{"formula": "pristine TiN(100)", "case": "one impact of a neutral 25 eV H atom, incident along the normal, on a line that passes 1.08 Å from N at the top and 1.12 Å from Ti 0.2 Å below the top, slab at 0 K", "xc": "r2SCAN molecular dynamics", "remark": "the slab is thin for this impact; one trajectory, not a mean; leaves out the loss to the electrons, which may be larger", "maximum depth d_max of H below the topmost host atom (negative above it) [angstrom]": 7.55}